Calculated properties

We ran r2SCAN meta-GGA on Ba2Cu2AlF12 (P-1) and found that its rms displacement u_rms of Ba along [100] at T = 298 K is 0.111 Å, its root-mean-square displacement of barium atoms along b at 298 K is 0.090 Å, its rms thermal displacement of Ba atoms parallel to c at 298 K is 0.100 Å, its rms displacement u_rms of Cu along [100] at T = 298 K is 0.087 Å, its root-mean-square displacement of copper atoms along b at 298 K is 0.081 Å and its rms thermal displacement of Cu atoms parallel to c at 298 K is 0.082 Å.

When CaGeO3 wollastonite (P-1, #2) is calculated with r2SCAN meta-GGA, the low-frequency dielectric constant is 8. As measured, CaGeO3 (perovskite, Pnma) has a static permittivity of 25 (approximate, decompressed high-pressure phase, infrared reflectivity).

When electrons in Ba2MgAsP (Cmc21) is calculated with HSE06 + spin-orbit coupling, the peak thermoelectric power factor per relaxation time at 300 K is 4.2 ×10¹⁰ W/(m K² s), the peak thermoelectric power factor per relaxation time at 600 K is 14 ×10¹⁰ W/(m K² s) and the peak thermoelectric power factor per relaxation time at 900 K is 27 ×10¹⁰ W/(m K² s).

When Ag2Pd(SO4)2 (P-1, #2) is calculated with r2SCAN meta-GGA, the Fröhlich coupling constant α for electrons is 6.44 and the mean polar LO phonon energy is 37 meV.